Calculated properties

crystal, theory, Al-O distance (reacting bond in the first reactant) [Å], Al-O Mayer bond order (reacting bond in the first reactant), Hirshfeld charge on the Al in the first reactant [e], Ge-H distance (reacting bond in the second reactant) [Å], Ge-H Mayer bond order (reacting bond in the second reactant), Hirshfeld charge on the Ge in the second reactant [e]
gas-phase ligand exchange Al(CH3CH(CH3)O)(CH3)2 + GeH4 → AlH(CH3)2 + GeH3OCH(CH3)2, ωB97X-D3(BJ), 1.70, 1.14, 0.61, 1.53, 0.96, 0.24